First-principles data

When a native Si interstitial complexed with Au on a lattice site (Si_{i}–Au_{Si}) in Si-I (total magnetization (μB): 0 for q = +1, 1 for q = 0) is calculated with r²SCAN (remark: it has rearranged away from the named sites; one charge is never the lowest (negative U); this method missed its lab check), the transition level above valence band (+1/0) is 0.66 eV and the transition level below conduction band (+1/0) is 0.11 eV. We ran DD-r²SCAN on Ru on In's site in bixbyite In2O3 [Ia-3] (on the In site with 6 O neighbours at a mean 2.18 Å, net spin 3 μB at charge +2 and 2 μB at charge +1) and found that its transition level above valence band (+2/+1) is 1.79 eV and its transition level below conduction band (+2/+1) is 1.73 eV.